Simulation summary

Compound; Case; Method; Remark; Result
surface decomposition of CH2NH2* to CH2NH* + H* on the Si termination of NbSi2(10-12); -; harmonic transition-state theory on optB88-vdW//rev-vdW-DF2; the same calculation in rev-vdW-DF2 missed its lab check on barriers; "log10(k_1/s⁻¹), forward step, T = 200 °C 1.7; log10(k_1/s⁻¹), forward step, T = 300 °C 3.7; log10(k_1/s⁻¹), forward step, T = 400 °C 5.1; log₁₀(k_−1/s⁻¹), reverse step, per site with θ = 1 for each reacting adsorbate, T = 300 °C 2.2"
the reaction Ti(CH3)CpCl2* → TiCpCl2* + CH3* on Al-terminated Al3Ti(110); -; harmonic transition-state theory on rev-vdW-DF2; "this method missed its lab check on barriers; the barrier may be far too high, as the path may not begin at the reactant's lowest pose; only an estimate, as no saddle converged"; "log10(k_1/s⁻¹), forward step, T = 200 °C 8.2; log10(k_1/s⁻¹), forward step, T = 300 °C 9.0; log10(k_1/s⁻¹), forward step, T = 400 °C 9.5; log₁₀(k_−1/s⁻¹), reverse step, per site with θ = 1 for each reacting adsorbate, T = 300 °C 2.4"
surface reaction SiH(ads) → H(ads) + Si(ads) on Si-terminated C54-phase TiSi2(111); -; harmonic transition-state theory on r²SCAN+rVV10//rev-vdW-DF2; the same calculation in rev-vdW-DF2 missed its lab check on barriers; "log10(k_1/s⁻¹), forward step, T = 200 °C 9.5; log10(k_1/s⁻¹), forward step, T = 300 °C 10.1; log10(k_1/s⁻¹), forward step, T = 400 °C 10.6"
the reaction N2H4* → NH2NH* + H* on Mo(110) precovered with 7.1 F per nm²; 1.12 nm² cell; harmonic transition-state theory on rev-vdW-DF2; "this method missed its lab check on clean surfaces' barriers; the layer rearranges into a higher form than its reference, and a lower one may exist"; "log10(k_1/s⁻¹), forward step, T = 200 °C 5.3; log10(k_1/s⁻¹), forward step, T = 300 °C 6.7; log10(k_1/s⁻¹), forward step, T = 400 °C 7.7; log₁₀(k_−1/s⁻¹), reverse step, per site with θ = 1 for each reacting adsorbate, T = 300 °C -0.1"
the reaction WCp2* → W(Cp)* + (Cp)* on W(110); -; harmonic transition-state theory on rev-vdW-DF2; this method missed its lab check on barriers; "log10(k_1/s⁻¹), forward step, T = 200 °C 2.9; log10(k_1/s⁻¹), forward step, T = 300 °C 4.7; log10(k_1/s⁻¹), forward step, T = 400 °C 6.0; log₁₀(k_−1/s⁻¹), reverse step, per site with θ = 1 for each reacting adsorbate, T = 300 °C 5.7"
conversion of the ring species cyclo[CCH2CH2CHCH(O)CH2CH2CH]* to cyclo[CCCH2CH2CH(O)CHCH2CH2]* with release of H* onto Ir(211); -; harmonic transition-state theory on rev-vdW-DF2; this method missed its lab check on barriers; "log10(k_1/s⁻¹), forward step, T = 200 °C 11.0; log10(k_1/s⁻¹), forward step, T = 300 °C 11.3; log10(k_1/s⁻¹), forward step, T = 400 °C 11.6; log₁₀(k_−1/s⁻¹), reverse step, per site with θ = 1 for each reacting adsorbate, T = 300 °C 5.4"
elementary step c-(CH2CHCHCHCHCH)* → C6H6* + H* over Co(0001); -; harmonic transition-state theory on r²SCAN+rVV10//rev-vdW-DF2; the same calculation in rev-vdW-DF2 missed its lab check on barriers; "log10(k_1/s⁻¹), forward step, T = 200 °C 9.4; log10(k_1/s⁻¹), forward step, T = 300 °C 10.1; log10(k_1/s⁻¹), forward step, T = 400 °C 10.6; log₁₀(k_−1/s⁻¹), reverse step, per site with θ = 1 for each reacting adsorbate, T = 300 °C 3.5"
SiHCl(ads) → SiCl(ads) + H(ads) on Si-terminated PtSi(011) (axes b < a < c); -; harmonic transition-state theory on r²SCAN+rVV10//rev-vdW-DF2; the same calculation in rev-vdW-DF2 missed its lab check on barriers; "log10(k_1/s⁻¹), forward step, T = 200 °C 9.5; log10(k_1/s⁻¹), forward step, T = 300 °C 10.2; log10(k_1/s⁻¹), forward step, T = 400 °C 10.7; log₁₀(k_−1/s⁻¹), reverse step, per site with θ = 1 for each reacting adsorbate, T = 300 °C 5.0"
the reaction CFO* → CF* + O* on Ru(0001); -; harmonic transition-state theory on rev-vdW-DF2; this method missed its lab check on barriers; "log10(k_1/s⁻¹), forward step, T = 200 °C 0.9; log10(k_1/s⁻¹), forward step, T = 300 °C 2.9; log10(k_1/s⁻¹), forward step, T = 400 °C 4.4; log₁₀(k_−1/s⁻¹), reverse step, per site with θ = 1 for each reacting adsorbate, T = 300 °C -5.2"
SiH2F(ads) → SiHF(ads) + H(ads) on Si-terminated IrSi(011) (axes b < a < c); -; harmonic transition-state theory on r²SCAN+rVV10//rev-vdW-DF2; "the same calculation in rev-vdW-DF2 missed its lab check on barriers; no saddle, as the path falls straight to the products"; "log10(k_1/s⁻¹), forward step, T = 200 °C 8.8; log10(k_1/s⁻¹), forward step, T = 300 °C 9.4; log10(k_1/s⁻¹), forward step, T = 400 °C 9.8; log₁₀(k_−1/s⁻¹), reverse step, per site with θ = 1 for each reacting adsorbate, T = 300 °C 5.7"
decomposition of surface-bound CH3NHC to surface-bound CH2NHC and hydrogen adatom on Ni(111); -; harmonic transition-state theory on r²SCAN+rVV10//rev-vdW-DF2; the same calculation in rev-vdW-DF2 missed its lab check on barriers; "log10(k_1/s⁻¹), forward step, T = 200 °C -0.5; log10(k_1/s⁻¹), forward step, T = 300 °C 1.6; log10(k_1/s⁻¹), forward step, T = 400 °C 3.1; log₁₀(k_−1/s⁻¹), reverse step, per site with θ = 1 for each reacting adsorbate, T = 300 °C 7.1"
reaction CH2NH(a) → CH2N(a) + H(a) on RhSi(011) in the MnP structure with Si termination (axes b < a < c); -; harmonic transition-state theory on rev-vdW-DF2; this method missed its lab check on barriers; "log10(k_1/s⁻¹), forward step, T = 200 °C 5.1; log10(k_1/s⁻¹), forward step, T = 300 °C 6.8; log10(k_1/s⁻¹), forward step, T = 400 °C 7.9; log₁₀(k_−1/s⁻¹), reverse step, per site with θ = 1 for each reacting adsorbate, T = 300 °C 7.2; log10 γ at 300 °C, γ = reaction probability per gas-surface collision 0.0"
the reaction COOH* → CO* + OH* on Al-terminated Al3Ta(110); -; harmonic transition-state theory on optB88-vdW//rev-vdW-DF2; the same calculation in rev-vdW-DF2 missed its lab check on barriers; "log10(k_1/s⁻¹), forward step, T = 200 °C 6.4; log10(k_1/s⁻¹), forward step, T = 300 °C 7.5; log10(k_1/s⁻¹), forward step, T = 400 °C 8.3; log₁₀(k_−1/s⁻¹), reverse step, per site with θ = 1 for each reacting adsorbate, T = 300 °C -1.0"
the reaction SiH3OC(CH3)(CHC(CH3)(O))* → SiH2OC(CH3)(CHC(CH3)(O))* + H* on Co/Si-terminated CoSi2(110); -; harmonic transition-state theory on RPBE//rev-vdW-DF2; "a lower, chelated state may have been missed; it probably has a faster way to split"; "log10(k_1/s⁻¹), forward step, T = 200 °C 8.8; log10(k_1/s⁻¹), forward step, T = 300 °C 9.4; log10(k_1/s⁻¹), forward step, T = 400 °C 9.9"
reaction Cu(dmap)* → Cu(CH3N(CH3)CH2C(CH3)O)* + H* on Al-terminated θ-CuAl2(001); dmap: 1-dimethylamino-2-propoxide; harmonic transition-state theory on r²SCAN+rVV10//rev-vdW-DF2; "the same calculation in rev-vdW-DF2 missed its lab check on barriers; the barrier may be too low, as DFT didn't follow the whole path"; "log10(k_1/s⁻¹), forward step, T = 200 °C -4.5; log10(k_1/s⁻¹), forward step, T = 300 °C -1.3; log10(k_1/s⁻¹), forward step, T = 400 °C 1.0; log₁₀(k_−1/s⁻¹), reverse step, per site with θ = 1 for each reacting adsorbate, T = 300 °C 3.5"
CH3OH(a) → CH2OH(a) + H(a) on the Si-terminated (112) face of the tetragonal polymorph of MoSi2; -; harmonic transition-state theory on RPBE//rev-vdW-DF2; -; "log10(k_1/s⁻¹), forward step, T = 200 °C -3.5; log10(k_1/s⁻¹), forward step, T = 300 °C -0.7; log10(k_1/s⁻¹), forward step, T = 400 °C 1.3; log₁₀(k_−1/s⁻¹), reverse step, per site with θ = 1 for each reacting adsorbate, T = 300 °C -5.1; log10 γ at 300 °C, γ = reaction probability per gas-surface collision -15.7"
dissociation step *Co(CH2CHCH2)(CO)2 → *Co(CO)2 + *CH2CHCH2 on the (100) facet of CoSi terminated by both Co and Si; -; harmonic transition-state theory on RPBE//rev-vdW-DF2; -; "log10(k_1/s⁻¹), forward step, T = 200 °C 7.9; log10(k_1/s⁻¹), forward step, T = 300 °C 8.8; log10(k_1/s⁻¹), forward step, T = 400 °C 9.5; log₁₀(k_−1/s⁻¹), reverse step, per site with θ = 1 for each reacting adsorbate, T = 300 °C 4.1"
reaction Si2H6* → 2 SiH3* on Ni-terminated δ-Ni2Si(100) (axes b < a < c); -; harmonic transition-state theory on optB88-vdW//rev-vdW-DF2; "the same calculation in rev-vdW-DF2 missed its lab check on barriers; an earlier saddle may be higher; it probably has a faster way to split"; "log10(k_1/s⁻¹), forward step, T = 200 °C 5.9; log10(k_1/s⁻¹), forward step, T = 300 °C 7.3; log10(k_1/s⁻¹), forward step, T = 400 °C 8.3; log₁₀(k_−1/s⁻¹), reverse step, per site with θ = 1 for each reacting adsorbate, T = 300 °C 2.0; log10 γ at 300 °C, γ = reaction probability per gas-surface collision 0.0"
surface reaction Rh(CH2CHCH2)3(ads) + O(ads) → Rh(CH2CHCH2)2(ads) + CH2CHCH2O(ads) on Rh(111); -; harmonic transition-state theory on RPBE//rev-vdW-DF2; "a lower path, on which other bonds change too, may exist; only an estimate, as no saddle converged"; "log10 of the forward rate coefficient in s⁻¹ per surface site at 200 °C, for unit coverages of the reactants 10.9; log10 of the forward rate coefficient in s⁻¹ per surface site at 300 °C, for unit coverages of the reactants 11.2; log10 of the forward rate coefficient in s⁻¹ per surface site at 400 °C, for unit coverages of the reactants 11.4; log₁₀(k_−1/s⁻¹), reverse step, per site with θ = 1 for each reacting adsorbate, T = 300 °C 3.3"
Mo(HBr)NBr* → MoNBr* + HBr* on the Mo/N-terminated β-Mo2N(001) surface; -; harmonic transition-state theory on RPBE//rev-vdW-DF2; -; "log10(k_1/s⁻¹), forward step, T = 200 °C 8.5; log10(k_1/s⁻¹), forward step, T = 300 °C 9.2; log10(k_1/s⁻¹), forward step, T = 400 °C 9.7; log₁₀(k_−1/s⁻¹), reverse step, per site with θ = 1 for each reacting adsorbate, T = 300 °C 6.8"
Al(CH3)3F* + RuF4* → Al(CH3)2F* + Ru(CH3)F4* step on the (100) surface of RuAl with Al termination; -; harmonic transition-state theory on RPBE//rev-vdW-DF2; "the barrier may be too low, as DFT didn't follow the whole path; only an estimate, as no saddle converged"; "log10 of the forward rate coefficient in s⁻¹ per surface site at 200 °C, for unit coverages of the reactants 1.7; log10 of the forward rate coefficient in s⁻¹ per surface site at 300 °C, for unit coverages of the reactants 3.7; log10 of the forward rate coefficient in s⁻¹ per surface site at 400 °C, for unit coverages of the reactants 5.1; log₁₀(k_−1/s⁻¹), reverse step, per site with θ = 1 for each reacting adsorbate, T = 300 °C 1.5"
formation of Al(CH3CH(CH2)CH3)* and F* from Al(CH3CH(CH2)CH3)F* on the NiAl(110) surface terminated by aluminum and nickel; -; harmonic transition-state theory on rev-vdW-DF2; this method missed its lab check on barriers; "log10(k_1/s⁻¹), forward step, T = 200 °C 5.3; log10(k_1/s⁻¹), forward step, T = 300 °C 6.8; log10(k_1/s⁻¹), forward step, T = 400 °C 7.8; log₁₀(k_−1/s⁻¹), reverse step, per site with θ = 1 for each reacting adsorbate, T = 300 °C 13.0"
the reaction Co(tmeda)Cl2* → CoCl2* + tmeda* on Al/Co-terminated CoAl(110); tmeda: tetramethylethylenediamine; harmonic transition-state theory on optB88-vdW//rev-vdW-DF2; "the same calculation in rev-vdW-DF2 missed its lab check on barriers; only an estimate, as no saddle converged"; "log10(k_1/s⁻¹), forward step, T = 200 °C 6.5; log10(k_1/s⁻¹), forward step, T = 300 °C 7.8; log10(k_1/s⁻¹), forward step, T = 400 °C 8.7; log₁₀(k_−1/s⁻¹), reverse step, per site with θ = 1 for each reacting adsorbate, T = 300 °C 5.8; log10 γ at 300 °C, γ = reaction probability per gas-surface collision 0.0"
the reaction cyclo[C(CH2CH3)CH2CH2CHCH]* → EtCpH* + H* on Al/Ir-terminated IrAl(110); EtCpH: 1-ethylcyclopentadiene; harmonic transition-state theory on optB88-vdW//rev-vdW-DF2; "the same calculation in rev-vdW-DF2 missed its lab check on barriers; the barrier may be too low, as DFT didn't follow the whole path"; "log10(k_1/s⁻¹), forward step, T = 200 °C 6.1; log10(k_1/s⁻¹), forward step, T = 300 °C 7.3; log10(k_1/s⁻¹), forward step, T = 400 °C 8.2; log₁₀(k_−1/s⁻¹), reverse step, per site with θ = 1 for each reacting adsorbate, T = 300 °C 1.3"